Calculated properties

According to B3LYP-D4/C-PCM, the second transition state in the aqueous cleavage of the Si-O bond of Si(OH)2-O in the ring Si(OH)2O(SiH2O)3 (a cluster model of SiO2) by HF with H3PO4 (3 further explicit waters, etchant at 1 mol/L, its parts already together, associative path; at this point: Si-O breaks and H transfer) has a Si–O(leaving group) distance of 1.899 angstrom and an unsigned wavenumber of the imaginary mode of 610 cm^-1.